Q: What does r2SCAN molecular dynamics give for a recoiling O atom in InGaZnO<sub>4</sub> (indium gallium zinc oxide) (layered, Ga/Zn-ordered, axes b < a < c, PKA bonded to 1 Ga and 3 In, 182-atom supercell, 0 K, recoil ~3° off [001], 56° from the closest bond direction, impact parameter 1.7 Å to the O atom 4.5 Å ahead, single trajectory, recoil energy 15.7 eV)?
A: The final PKA distance d<sub>final</sub> from its starting site is 5.4 Å.